{"compound": "rutile TiO2 with 2 Ti replaced by Ga and 1 oxygen vacancy in a supercell of 8 formula units", "system": "lowest arrangement found, (001) film at 0% biaxial strain, space group P1, the ideal rutile cell's axes a ≤ b", "method": "PBEsol", "remark": "not checked against measurements", "lattice parameter a [Å]": 4.593, "b [Å]": 4.596, "cell parameter along the c axis [Å]": 2.968, "V_cell/Z [Å³]": 31.32, "max(abs(α − 90°), abs(β − 90°), abs(γ − 90°)) [°]": 1.9}
{"compound": "non-crystalline SiO2", "system": "reaction Si-O + NH3 → Si-NH2 + H-O of one molecule with one Si-O bond, mean over 3 typical bonds", "method": "rev-vdW-DF2 on r²SCAN+rVV10 geometries", "remark": "barely checked against measurements; a learned potential made the glass; probably about 0.2 eV too low, to judge by coupled cluster on molecules; at some sites it includes the molecule's move from another atom, where it may react more easily", "ETS − E(lowest state of the molecule beside the bond) [eV]": 1.94}
{"compound": "oxygen replacing one silicon atom in the outermost layer of the (0001) surface of Ti5Si3 terminated by silicon and titanium", "method": "RPBE on rescaled rev-vdW-DF2 geometries", "remark": "the same calculation in rev-vdW-DF2 missed its lab check on pure metals; metastable, as the impurity lies lower away from the site", "substitution energy of O for Si (O referenced to gas-phase H2O minus H2, Si to solid Si) [eV]": -0.68, "energy of the impurity at this site relative to the same kind of site 5.1 Å deep (negative means more stable here) [eV]": -2.46}
{"compound": "low-density amorphous InGaZnO4 (5.53 g/cm³)", "system": "In atom (bonded to 6 O at 2.10 to 2.26 Å), defect-free, quenched sample 1", "method": "HSE06 on r²SCAN geometries", "remark": "such values missed their lab check, which had only other elements; a learned potential made the glass", "¹¹⁵In NMR quadrupolar coupling parameter C_Q [MHz]": 193}
{"compound": "ligand-exchange pathway from NbF5 + Al(CH3)2Cl to NbClF4 + Al(CH3)2F in the gas phase", "method": "ωB97X-D3(BJ)", "r(Nb–Cl) for the bond formed in the first product [Å]": 2.25, "Mayer bond order of the first product's new niobium–chlorine bond": 1.12, "Nb Hirshfeld charge (first product) [e]": 1.06, "Al-F distance (new bond, second product) [Å]": 1.67, "Mayer bond order (MBO) of the newly formed Al–F bond in the second product": 1.06, "Hirshfeld partial charge q(Al) in the second product [e]": 0.65}
{"compound": "MoSi2", "space_group": "I4/mmm", "system": "zinc diffusion via vacancies, on Si's site, paired with a vacancy of Si", "method": "PBEsol on r²SCAN geometries", "remark": "not checked against measurements; may not be converged with the cell's size", "solute–vacancy binding energy (positive = attractive) [eV]": -0.40}
{"compound": "amorphous Ga2O3 (a-Ga2O3)", "system": "O atom (bonded to 3 Ga; 2.69 Å from the defect) at interstitial H (charge -1; as a hydroxyl; nearest metals Ga at 2.4 Å, Ga at 2.7 Å, Ga at 2.8 Å, Ga at 2.9 Å and Ga at 3.1 Å)", "method": "r²SCAN", "remark": "such values missed their lab check; a learned potential made the glass; metals trap two of the electrons, and in HSE06 such forms are almost never as stable as charge +1", "¹⁷O NMR quadrupolar coupling parameter C_Q [MHz]": 5.01, "EFG asymmetry parameter η": 0.44}
{"compound": "[Ga(C3H4N2)(H2O)5]3+ (solvent: water)", "system": "octahedral, singlet, ligand bound by 1 ring N, protonated at ring N; ligand, in any protonation state: imidazole", "method": "B3LYP-D4/C-PCM with no outer waters", "highest harmonic vibrational frequency [cm^-1]": 3789}
{"compound": "gaseous ZrCl4(NCMe)", "system": "name: (acetonitrile)tetrachlorozirconium", "method": "ωB97X-D3(BJ)", "min. Zr-Cl distance (centre to ligand) [Å]": 2.335, "longest Zr–Cl distance from the central atom to a ligand [Å]": 2.346, "Zr-N internuclear distance [Å]": 2.401, "Cl-Zr-Cl bond angle (min.) [°]": 98, "maximum Cl-Zr-Cl angle [°]": 118, "smallest chlorine–zirconium–nitrogen angle [°]": 81}
{"compound": "pair of neutral Li and Sr atoms in vacuum", "system": "lowest electronic state found, relative to the separate atoms", "method": "scalar-relativistic MP2", "remark": "not checked against measurements", "interatomic potential energy U(r) at r = 2 Å [eV]": 2.831, "interatomic potential energy U(r) at r = 2.2 Å [eV]": 2.043, "interatomic potential energy U(r) at r = 2.4 Å [eV]": 1.428, "interatomic potential energy U(r) at r = 2.6 Å [eV]": 0.843, "interatomic potential energy U(r) at r = 2.8 Å [eV]": 0.450, "interatomic potential energy U(r) at r = 3 Å [eV]": 0.205}
{"compound": "CCHCHCCCH2CH2CO* on Ir(211)", "method": "rev-vdW-DF2", "remark": "this method missed its lab check", "ΔEf (vs. CH4(g), H2O(g), H2(g)) [eV]": 6.65}
{"compound": "bare C54-TiSi2(001)", "system": "reaction Hf(NMe2)4 → Hf(NMe2)3* + NMe2* (Hf(NMe2)4 = tetrakis(dimethylamido)hafnium) at a full inhibitor layer of bis(dimethylamino)dimethylsilane (bound by SiMe2(NMe2)2 → SiC4H12N* + C2H6N*; 1.3 per nm²), 1.57 nm² cell, gas at 10 Pa", "method": "transition-state theory on rev-vdW-DF2//r²SCAN+rVV10", "remark": "not checked against measurements; a product has no bond to the surface, and might desorb; the inhibitors move aside, over an unknown barrier; the product can fall back, so it assumes a further step that takes 1 s; the slab has a lower form; with estimated vibrations", "log10 of the net rate per site in s⁻¹ at 150 °C, ignoring competing reactions": -41.9, "log10 of the net rate per site in s⁻¹ at 250 °C, ignoring competing reactions": -37.5, "log10 of the net rate per site in s⁻¹ at 350 °C, ignoring competing reactions": -34.5}